Ni₂Pd (10-10) surface in No. 164, 9.1 Å thick layer / MACE-MPA-0 (machine-learned potential) / surface energy σ 1.86 J/m²